r2SCAN+rVV10 predicts that palladium-site manganese (Mn_Pd) in PdZrSi (space group Pnma, No. 62) (1 out of 8) (remark: doubtful: it includes the strain energy of another functional's geometry) has a substitution energy of 0.94 eV.

vdW-DF2 predicts that Mg substituting for Cu in CuInTe2 (space group Pmn21) (1 in 8) (remark: doubtful: it includes the strain energy of another functional's geometry) has a substitution energy of -1.42 eV.

r2SCAN+SOC predicts that tin-site aluminum (Al_Sn) in SnGe₉ (space group I4̄m2, No. 119) (1 out of 5) (remark: doubtful: it includes the strain energy of another functional's geometry) has a substitution energy of -0.14 eV.

MACE-MPA-0 (machine-learned potential) predicts that nitrogen-site oxygen (O_N) in AlLa₃N (space group R3̄m, No. 166) (1 out of 7) has a substitution energy of -3.17 eV.

DFT-PBEsol predicts that Si substituting for Sb in CsSnSb (space group P63mc) (1 in 8) (remark: doubtful) has a substitution energy of 1.24 eV.

mBEEF gives titanium-site tantalum (Ta_Ti) in A15 IrTi₃ (space group Pm3̄n, No. 223) (1 out of 24) (remark: doubtful: it includes the strain energy of another functional's geometry) a substitution energy of 0.04 eV.

DFT-PBEsol predicts that iridium-site ruthenium (Ru_Ir) in Ir₂MnV (space group P4/mmm, No. 123) (1 out of 16) (remark: doubtful) has a substitution energy of 0.69 eV.

PBEsol+D3(BJ) gives antimony-site bismuth (Bi_Sb) (site 2 of 3) in Al₄B₂As₃Sb₃ (space group Cm, No. 8) (1 out of 9) (remark: doubtful: it includes the strain energy of another functional's geometry) a substitution energy of 0.73 eV.

DFT (r2SCAN) gives gallium-site silicon (Si_Ga) in Ga₄Ir₄Sr₃ (space group I4̄2m, No. 121) (1 out of 12) a substitution energy of -0.68 eV.

DFT-PBEsol gives Ag substituting for Mg in Mg2Cu3P (space group P63/mmc) (1 in 12) a substitution energy of 0.31 eV.

DFT-PBEsol gives indium-site mercury (Hg_In) (11-fold site) in In₃Pt₂ (space group P3̄m1, No. 164) (1 out of 18) a substitution energy of 0.60 eV.

hybrid DFT (HSE06) predicts that oxygen-site selenium (Se_O) (next to 2 Ca and 2 Sn) in orthorhombic calcium tin oxide (1 out of 24) has a substitution energy of 4.80 eV.

DFT (LDA) predicts that lead-site aluminum (Al_Pb) in lead(IV) oxide (PbO₂) (space group Pnma, No. 62) (1 out of 8) (remark: doubtful: it includes the strain energy of another functional's geometry) has a substitution energy of -2.43 eV.

DFT-PBEsol gives sulfur-site phosphorus (P_S) in Ga₂SSeTe (space group Cm, No. 8) (1 out of 6) a substitution energy of 1.23 eV.

DFT (r2SCAN) predicts that O substituting for N (site 4 of 4) in YScN2 (space group Cmmm) (1 in 24) has a substitution energy of -3.26 eV.

DFT-PBEsol gives niobium-site lutetium (Lu_Nb) in fergusonite lanthanum orthoniobate (1 out of 4) a substitution energy of 3.62 eV.

hybrid DFT (HSE06) gives palladium-site indium (In_Pd) (next to 8 Ag and 4 Pd) in Ag₅Pd₄ (space group C2/m, No. 12) (1 out of 16) (remark: doubtful: it includes the strain energy of another functional's geometry) a substitution energy of -1.09 eV.

r2SCAN+rVV10 predicts that zinc-site silver (Ag_Zn) in kesterite-type ZnCu₂GeTe₄ (1 out of 5) has a substitution energy of 0.95 eV.

hybrid DFT (HSE06) gives palladium-site lithium (Li_Pd) in Pd₄CaGe₂ (space group P4₂/mnm, No. 136) (1 out of 16) a substitution energy of 0.41 eV.

DFT-PBEsol gives iridium-site platinum (Pt_Ir) in AlCuIrTi (space group F4̄3m, No. 216) (1 out of 8) a substitution energy of -0.33 eV.

DFT (r2SCAN) gives Ge substituting for Sb (site 2 of 4) in GaAl2PSb2 (space group P1) (1 in 8) a substitution energy of 0.78 eV.

r2SCAN+rVV10 predicts that Hg substituting for Cd (site 3 of 8) in Cd4SSe3 (space group P3m1) (1 in 24) has a substitution energy of 1.04 eV.

MACE-MPA-0 (machine-learned potential) gives silver-site cadmium (Cd_Ag) in AgUBa₃S₆ (space group R3̄c, No. 167) (1 out of 4) a substitution energy of -0.34 eV.

rev-vdW-DF2 predicts that Bi substituting for Si in IrPtSi (space group F-43m) (1 in 8) (remark: doubtful: it includes the strain energy of another functional's geometry) has a substitution energy of 4.32 eV.